{"formula": "2H-MoTe2 (P63/mmc) substitutionally doped with iodine to 2.6×10²⁰ cm⁻³ (1% of the tellurium sites)", "case": "bulk layered crystal, periodic array of neutral dopants, at the undoped r2SCAN+rVV10 lattice, no spin-orbit coupling", "xc": "TASK on r2SCAN+rVV10 geometries", "remark": "the same calculation in HSE06 missed its lab check; the sampled k-points may miss some valleys", "conduction-electron optical mass m_opt [m_e]": 0.677, "unscreened plasma frequency [eV]": 0.727}